According to rev-vdW-DF2, O3 adsorbed on Rh(211) precovered with 1.7 (EtCp) per nm² (1.78 nm² cell) (remark: includes a transfer of charge that depends on the cell, and is probably overstated; an adsorbed state may be short-lived; only a state on top of the layer, and a chemisorbed one may have been missed; it may split as it lands) has a net Bader charge on the adsorbate of -0.48 e, a work function change on adsorption of 0.79 eV and a highest harmonic wavenumber of the adsorbate of 1035 cm-1.
At the rev-vdW-DF2 level, Al-terminated NiAl(100) slab with adsorbed cyclo[C(CHCH$_2$)CCCHCH] shows a net Bader charge on the adsorbate of -3.54 e, a work function change on adsorption (one adsorbate per 1.0 nm²) of -0.07 eV and a highest harmonic wavenumber of the adsorbate of 3094 cm-1.